Computed values

Formula & Symmetry & Case & Functional & Remark & Result & observed \\
\hline
c-Si & - & substitutional Mn (Mn$_{Si}$), most stable configuration of each charge state & HSE & - & transition level above valence band (+1/0) 0.28 eV; pressure coefficient of the transition level's height above the valence band (+1/0) -4 meV/GPa; pressure coefficient of the transition level's depth below the conduction band (+1/0) -13 meV/GPa & Si (Fd-3m): defect level above the valence band 0.34 eV (for Mn, donor 0/+, substitutional) \\
MoAl$_{12}$ & #204 & - & rev-vdW-DF2 & - & harmonic enthalpy of formation at 298 K -0.121 eV/atom & - \\
bulk YF3 & Pnma & etch reaction YF3(s) + pyridine(g) → YF3(py)(g) (py = pyridine) & r2SCAN+rVV10 & - & overall reaction energy per atom removed 3.34 eV & - \\
gaseous Cr(CO)2 & - & name: dicarbonylchromium & CCSD(T)//ωB97X-D3(BJ) & not checked against measurements; lacks the spin-orbit correction & vertical electron affinity 0.69 eV & - \\